HSE06-D3(BJ) on r2SCAN+rVV10 geometries run on a bilayer of α-In2Se3 (fourfold side down) on α-In2Se3 (fourfold side up) in AcBbA AbBcA stacking, under a vertical pressure of 0.5 GPa, sites lettered from the bottom, anions in capitals (remark: not checked against measurements; a layer's own planes slip at some shifts, so it may keep its form only by symmetry; sensitive to the layer spacing, which this method didn't relax) finished: energy (enthalpy) relative to AcBbA BcCaB stacking = 176.98 meV per unit cell